Calculated properties

Within r²SCAN+U shifted to the HSE06 gap, Ti<sub>2</sub>O<sub>3</sub>F [#58] is found to have a calculated absorption edge offset above E<sub>g</sub> of 0.39 eV, an energy at which direct absorption first reaches 10 per micrometre of 1.63 eV, a direct absorption coefficient at 589 nm of 62 per μm and an ideal solar conversion efficiency of a 0.5 micron thick PV cell without phonon-assisted absorption of 21.4 %.